DFT results

Crystal	Space group	Case	Method	Remark	Axial ⁴⁷Ti hyperfine coupling b (A∥ = a + 2b) [MHz]
ordered Hf₀.₅Zr₀.₅O₂	Pc, monoclinic	nearest-neighbor Ti_Hf–Hᵢ pair, polar orthorhombic phase, Hf and Zr in alternate (001) planes, charge 0, spin 1/2, about C1 symmetry, nucleus: Ti with 7 O at 2.08 to 2.36 Å and 1 H at 2.30 Å, part of the defect and with the most spin	r²SCAN on HSE06 geometries	transition-metal guests' couplings missed their lab check; the orbital term is left out, and may be large; in a test radical the isotropic part was over 25% off the all-electron value	16.4
beta-Ga₂O₃	-	Ti_Ga, charge 0, spin 1/2, on the Ga site with 6 O at a mean 2.00 Å, about Cs symmetry, nucleus: Ti with 6 O at 1.96 to 2.14 Å, part of the defect and with the most spin	HSE06	transition-metal guests' couplings missed their lab check; the orbital term is left out, and may be large	17.4